First-principles data

## NH<sub>2</sub>/NH-terminated a-Si<sub>3</sub>N<sub>4</sub> after NH<sub>2</sub> → F exchange at 3.4 sites/nm² (rearranged structure), surface area of 1.16 nm² per cell
HSE06//r2SCAN+rVV10 results
remark: a rebuilt layer, which a real surface needn't reach; one patch of a glass that a learned potential made; the starting surface has a lower form
ΔE<sub>vac</sub> vs. the unmodified surface (referenced to the potential deep in the slab): 1.10 eV

## AlN(0001) with 75% of the surface Al atoms terminated by OH and 25% by H<sub>2</sub>O, after adsorption of 4.0 HF/nm², surface area of 1.00 nm² per cell
HSE06//r2SCAN+rVV10 results
remark: a rebuilt layer, which a real surface needn't reach; the polar slab has an unscreened field; the starting surface has a lower form
ΔE<sub>vac</sub> vs. the unmodified surface (referenced to the potential deep in the slab): 0.76 eV

## Ge(111), each top Ge atom capped by one H, after adsorption of 0.8 HF nm⁻², surface area of 1.25 nm² per cell
RPBE//r2SCAN+rVV10 results
remark: a rebuilt layer, which a real surface needn't reach; r2SCAN+rVV10 missed its lab check on level shifts
ΔE<sub>vac</sub> vs. the unmodified surface (referenced to the potential deep in the slab): 0.48 eV

## Si(100)-(2×1):Br (one Br on each dimer atom) with 5.1 Br per nm² replaced by F, surface area of 1.18 nm² per cell
RPBE//r2SCAN+rVV10 results
remark: r2SCAN+rVV10 missed its lab check on level shifts
ΔE<sub>vac</sub> vs. the unmodified surface (referenced to the potential deep in the slab): 0.53 eV

## hydroxylated (111) surface of MgO bearing 13.1 bridging OH groups per nm², following uptake of 1.1 HCl molecules per nm², surface area of 0.92 nm² per cell
r2SCAN+rVV10 results
ΔE<sub>vac</sub> vs. the unmodified surface (referenced to the potential deep in the slab): 2.35 eV

## initially bare hexagonal La<sub>2</sub>O<sub>3</sub>(0001) after adsorption of 7.5 HCl per nm², surface area of 1.20 nm² per cell
rev-vdW-DF2//r2SCAN+rVV10 results
remark: a rebuilt layer, which a real surface needn't reach
ΔE<sub>vac</sub> vs. the unmodified surface (referenced to the potential deep in the slab): 0.67 eV

## initially bare α-Al2O3(0001), after replacing 2.9 O per nm² by S, surface area of 1.37 nm² per cell
rev-vdW-DF2//r2SCAN+rVV10 results
remark: a rebuilt layer, which a real surface needn't reach
ΔE<sub>vac</sub> vs. the unmodified surface (referenced to the potential deep in the slab): 2.19 eV

## hydroxylated (111) surface of bixbyite Y<sub>2</sub>O<sub>3</sub> with 3.1 bridging OH groups per nm², following adsorption of 1.0 HCl per nm², surface area of 1.94 nm² per cell
rev-vdW-DF2//r2SCAN+rVV10 results
remark: a rebuilt layer, which a real surface needn't reach
ΔE<sub>vac</sub> vs. the unmodified surface (referenced to the potential deep in the slab): 0.28 eV

## rutile GeO<sub>2</sub>(110) fluorinated to 5.6 terminal and 5.6 bridging F/nm² and then modified by replacing 1.9 O/nm² at 2 F per O removed, surface area of 1.07 nm² per cell
rev-vdW-DF2//r2SCAN+rVV10 results
remark: a rebuilt layer, which a real surface needn't reach; sensitive to the slab's thickness
ΔE<sub>vac</sub> vs. the unmodified surface (referenced to the potential deep in the slab): 0.05 eV

## hydroxylated (001)-oriented monoclinic ZrO<sub>2</sub> with 7.5 bridging OH nm⁻², plus 3.7 adsorbed HF nm⁻², surface area of 1.07 nm² per cell
RPBE//r2SCAN+rVV10 results
ΔE<sub>vac</sub> vs. the unmodified surface (referenced to the potential deep in the slab): 0.32 eV

## 4H-SiC(0001):H (1 ML H on the top Si layer) after substitution of 6.1 H nm⁻² by Br, surface area of 0.98 nm² per cell
RPBE//r2SCAN+rVV10 results
remark: on the hexagonally stacked one of this polytype's two terraces; r2SCAN+rVV10 missed its lab check on level shifts
ΔE<sub>vac</sub> vs. the unmodified surface (referenced to the potential deep in the slab): 0.39 eV

## initially bare m-WO<sub>3</sub>(001) after adsorption of 0.9 HBr/nm², surface area of 1.08 nm² per cell
HSE06//r2SCAN+rVV10 results
ΔE<sub>vac</sub> vs. the unmodified surface (referenced to the potential deep in the slab): 0.21 eV